First-principles data

rev-vdW-DF2//r²SCAN+rVV10 gives the reaction Ru(PhEt)(Et-chd) → Ru(PhEt)* + Et-chd* (Ru(PhEt)(Et-chd) = (1-ethyl-1,4-cyclohexadiene)(ethylbenzene)ruthenium) on Co(0001) (clean surface) (supercell area of 1.47 nm²) (remark: r2SCAN+rVV10 missed its lab check on barriers; from a constrained structure, not a true saddle; the adsorbed molecule has a nearly broken bond) a transition-state energy relative to the adsorbed state of 1.23 eV. rev-vdW-DF2//r²SCAN+rVV10 gives the reaction SiMe3(NEt2) → SiMe3* + NEt2* (with one of the surface's OH pulled off it and onto the Si, so that the unit has no bond to the surface; SiMe3(NEt2) = (diethylamino)trimethylsilane) on amorphous HfO<sub>2</sub> surface with an OH density of 6.7 nm⁻² (supercell area of 1.19 nm²) (remark: r2SCAN+rVV10 missed its lab check on barriers; one patch of a glass that a learned potential made) a transition-state energy relative to the adsorbed state of 1.71 eV and a TS energy relative to separated reactants of 0.79 eV.